DFT results

1. MgRh2S4 [Fd-3m]: r²SCAN elastic stiffness coefficient c$_{44}$ 48.65 GPa, Poisson's ratio (Hill) 0.341, longitudinal sound speed in the polycrystalline material 5.883 km/s, polycrystalline shear wave velocity 2.892 km/s, Debye temperature derived from elastic moduli 365.9 K
2. cubic intermetallic TiMnCoSn [F$\bar{4}$3m]: GGA-PBEsol elastic stiffness coefficient c$_{44}$ 107.4 GPa, Poisson's ratio (Hill) 0.275, longitudinal sound speed in the polycrystalline material 6.245 km/s, polycrystalline shear wave velocity 3.478 km/s, Debye temperature derived from elastic moduli 485.0 K
3. tetragonal magnesium tin oxide (MgSn$_{3}$O$_{4}$) [I4mm]: SevenNet-0+D3(BJ) (machine-learned potential) elastic stiffness coefficient c$_{44}$ 2.06 GPa, Poisson's ratio (Hill) 0.331
4. Mo2CrNbN4 [P-3m1]: MACE-MPA-0 (machine-learned potential) elastic stiffness coefficient c$_{44}$ 152.4 GPa, Poisson's ratio (Hill) 0.306, longitudinal sound speed in the polycrystalline material 8.626 km/s, polycrystalline shear wave velocity 4.561 km/s, Debye temperature derived from elastic moduli 707.4 K